Computed values

cubic yttria, H_i-H_i complex, charge 0 by DFT (r2SCAN) (remark: such values missed their lab check, which had only other elements) -> Y 3d initial-state CLS (binding-energy scale, perfect-crystal reference) of one atom at a distance of 4.3 Å from the defect centre 0.37 eV